| compound | symmetry | case | functional | ¹⁷O principal hyperfine coupling constant (smallest in magnitude) [MHz] | ¹⁷O principal hyperfine coupling constant (middle by magnitude) [MHz] | largest-magnitude principal value of the ¹⁷O hyperfine tensor [MHz] | core correction A1c to the ¹⁷O Fermi-contact hyperfine coupling [MHz] |
|---|---|---|---|---|---|---|---|
| α-quartz silicon dioxide | P3₂21, no. 154 | B_Si–N_O complex, charge +1, spin 1/2, about C1 symmetry, nucleus: O with 2 Si at 1.59 to 1.62 Å, 3.57 Å from the atom with the most spin | hybrid DFT (HSE06) | 0.91 | 0.94 | -8.53 | 2.39 |